Computed values

[MS1] monoclinic Mo2Nb6Ta in C2/m, monoclinic, (001)-oriented surface, 9.2 Å film: work function = 3.61 eV
[r2SCAN meta-GGA] V4CrMn3 in P4/mmm, (110) surface, 6.0 Å film (remark: doubtful): work function = 4.77 eV
[DFT (PBEsol)] β-FeB in Pnma, (001) surface, 5.9 Å film: work function = 4.80 eV; vs measured: FeB (Pnma): work function = 3.6 eV
[BLYP] orthorhombic Pd3Se in Cmcm, orthorhombic, (110)-oriented surface, 13.6 Å film: work function = 4.46 eV
[DFT (PBEsol)] tetragonal Ni3PtCo in I4mm, tetragonal, (110)-oriented surface, 7.3 Å film: work function = 5.14 eV
[HSE06 hybrid DFT] Cu2SrBaSi2, slab model of the (11-20) surface, about 8 Å thick, with La for the outermost Ba (remark: doubtful: this k-mesh is coarse for a metal): work function = 3.59 eV
[r2SCAN meta-GGA] RuPtNi2Al2 in P4mm, (110) surface, 7.9 Å film: work function = 4.90 eV
[DFT-LDA] tetragonal NbSiSe in P4/nmm, tetragonal, two-dimensional (2D) nanosheet, 2 layers: work function = 4.81 eV
[MS-PBEl] monoclinic Co3IrTe8 in C2/m, monoclinic, two-dimensional (2D) nanosheet, 2 layers: work function = 4.82 eV
[r2SCAN meta-GGA] tetragonal Ga2CuSc2 in P4/mbm, tetragonal, (100)-oriented surface, 12.9 Å film: work function = 3.41 eV
[DFT (PBEsol)] BaNi3 in R-3m, (11-20) surface, 6.1 Å film: work function = 3.25 eV
[DFT (PBEsol)] rock-salt CeN, (110)-oriented surface, 8.8 Å film: work function = 2.14 eV